- monoclinic BiBr (bismuth monobromide) [C2/m, no. 12]: LDA (remark: without LO-TO splitting) highest-frequency Γ mode without LO–TO splitting 154 1/cm
- Sn2S3Se [P3m1], +3% biaxial strain in the (11-20) plane: PET-OMat-S+D3(BJ) (machine-learned potential) average volume per atom 24.6 A^3/atom
- orthorhombic ReB4 (rhenium tetraboride) [Immm, no. 71], (010)-plane biaxial strain: +2.25%, cell clamped out of plane: LDA N(E) within ~0.2 eV of EF 0.223 states/eV per atom
- PbSnSSe [Pmm2], -4.5% uniaxial strain along [001], other dimensions held: PBEsol E_strain 13.62 meV/atom, tension-positive uniaxial stress -3.693 GPa